Calculated properties

tetragonal rutile SnO2, (Va_{O}–Ga_{Sn}) defect complex, charge +2, spin 1/2, about Cs symmetry, nucleus: Sn with 6 O at 2.02 to 2.21 Å, 2.21 Å from the atom with the most spin by r2SCAN on HSE06 geometries (remark: the isotropic part lacks core polarization) -> Fermi contact term of the ¹¹⁹Sn hyperfine interaction 106 MHz, anisotropic ¹¹⁹Sn hyperfine coupling constant b (A∥ = a + 2b) 4.62 MHz